{"formula": "monoclinic HfO2", "sg": "P21/c", "case": "B on Hf's site, charge 0, spin 1/2, about C1 symmetry, nucleus: Hf with 7 O at 2.03 to 2.25 Å, 4.22 Å from the atom with the most spin", "xc": "DD-PBE0 on HSE06 geometries", "remark": "the isotropic part lacks core polarization", "isotropic hyperfine coupling constant of ¹⁷⁷Hf [MHz]": 31.3, "b(¹⁷⁷Hf) in A∥ = a + 2b [MHz]": 5.06}